Calculated properties

According to hybrid DFT (HSE06), tetragonal Al3 La1 Mg4 (P4/mmm, No. 123) has a volume per atom of 24.1 Å^3/atom.
According to DFT-PBEsol, triclinic Ag3 Br1 Cl2 Te6 (P1, No. 1) has a ΔE_f of -0.19 eV per atom.